Calculated properties

transition-state theory on rev-vdW-DF2//r2SCAN+rVV10 predicts that the reaction O-InEt2* + NH3 → O-InEt(NH2)* + C2H6 (co-reactant's ligand exchange; following O-H* + InEt3 → O-InEt2* + C2H6; the grafted In is bonded to one O and one OH of the surface) on α-cristobalite SiO2(101) with 4.9 single silanols per nm² (1.63 nm² cell) (remark: r2SCAN+rVV10 missed its lab check on barriers; a lower path may exist) has a log10 k for the surface reaction of the adsorbed reactant (k in s⁻¹, 300 °C) of 4.1 and a log10 k for the surface reaction of the adsorbed reactant (k in s⁻¹, 400 °C) of 5.4.

transition-state theory on ωB97M-V//r2SCAN+rVV10 gives the reaction P(SiH3)3(g) → P(SiH3)2* + SiH3* (dissociative adsorption) at neighbouring atoms of two dimers in one row (bare Si and bare Si) on otherwise H-terminated Si(001)-(2×1) (2.36 nm² simulation cell) (remark: r2SCAN+rVV10 missed its lab check on barriers; a lower path may exist) a log10 k (s⁻¹) for barrier crossing from the adsorbed state, 400 °C of 11.1, a log10 k (s⁻¹) for barrier crossing from the adsorbed state, 600 °C of 11.5, a log10 k (s⁻¹) for barrier crossing from the adsorbed state, 800 °C of 11.7 and a log10 k (s⁻¹) for barrier crossing from the adsorbed state, 1000 °C of 11.8.

transition-state theory on HSE06-D3(BJ)//r2SCAN+rVV10 with a CCSD(T) cluster correction predicts that the reaction GeCl3* + H* → GeCl2* + HCl(g) (elimination from an adsorbed fragment; the group's Cl leaves with the other site's H, and its Ge atom bonds to that site) at two bonded surface atoms (Ge-GeCl3 and Ge-H) on otherwise H-covered Si(110) (1.25 nm² cell) (remark: not checked against measurements; the saddle may be that of another motion) has a log_10 of the elementary rate constant k in s⁻¹ for passage over the barrier at T = 400 °C of -1.7, a log_10 of the elementary rate constant k in s⁻¹ for passage over the barrier at T = 600 °C of 2.0, a log_10 of the elementary rate constant k in s⁻¹ for passage over the barrier at T = 800 °C of 4.4 and a log_10 of the elementary rate constant k in s⁻¹ for passage over the barrier at T = 1000 °C of 6.0.